{"compound": "Pd2CuSn4", "space_group": "C2/m", "method": "HSE", "DOS within ~0.4 eV of EF [states/eV per atom]": 0.316}
{"compound": "NiGe", "space_group": "P6/mmm", "method": "TASK", "DOS within ~0.2 eV of EF [states/eV per atom]": 0.570}
{"compound": "Pd4V3", "space_group": "P6/mmm", "system": "neutral vanadium on the palladium site (14-fold site), 28-atom cell, Pd-rich growth conditions", "method": "r²SCAN+SOC", "remark": "doubtful: it includes the strain energy of another functional's geometry", "energy of formation [eV]": 0.97}
{"compound": "Cu3Si", "space_group": "P6_3/mmc", "method": "r²SCAN+D4", "DOS within ~0.2 eV of EF [states/eV per atom]": 0.253}
{"compound": "Cu3SbTe4", "space_group": "I-42m", "system": "neutral Cu-on-Sb antisite, 40-atom cell, from the pure elements", "method": "OFR2", "remark": "doubtful: it includes the strain energy of another functional's geometry", "energy of formation [eV]": 0.37}
{"compound": "Al3Pd2Nb3", "space_group": "P-62m", "method": "r²SCAN", "DOS within ~0.4 eV of EF [states/eV per atom]": 0.554}
{"compound": "NiPt4Co", "space_group": "P4/mmm", "method": "r²SCAN", "remark": "without LO-TO splitting", "highest phonon wavenumber at q = 0 (without LO–TO splitting) [cm⁻¹]": 251}
{"compound": "Al3AgCo", "space_group": "P3m1", "system": "silicon substitutional on aluminum (9-fold site), substituted fraction x = 1/27", "method": "GGA-PBEsol", "DOS within ~0.4 eV of EF [states/eV per atom]": 0.293}